- Te1 Zn1 (No. 62): HSE06+D3(BJ) theoretical direct gap E_g,dir 2.332 eV; vs experiment: Te1 Zn1 (F-43m): band gap = 2.2 eV (approximate)
- Mg1 Te1 (No. 164): rev-vdW-DF2 theoretical direct gap E_g,dir 1.870 eV; vs experiment: Mg1 Te1 (zincblende, F-43m): band gap = 3.4 eV (direct, low temperature)
- K2 N4 Ti1 W1 (No. 82): DFT (PBEsol) theoretical direct gap E_g,dir 2.124 eV
- Ge1 S2 (No. 137), +3% uniaxial strain along [001], other dimensions held: HSE06+D3 theoretical direct gap E_g,dir 2.676 eV
- Ge1 Li2 Mg1 Se4 (No. 121): HSE06 hybrid DFT theoretical direct gap E_g,dir 2.748 eV
- CsTaSb2O8 (C2/m): HSE06 hybrid DFT theoretical direct gap E_g,dir 4.378 eV
- Ag1 O2 Y1 (No. 166): mBEEF theoretical direct gap E_g,dir 3.609 eV
- CdSbO2F (P21/m), -1% uniaxial strain along [010]: MS-B86bl theoretical direct gap E_g,dir 2.311 eV